Computed values

GGA-PBEsol gives scandium aluminate (ScAlO3) [R32, #155] a total (electronic + ionic) dielectric constant of 16.1.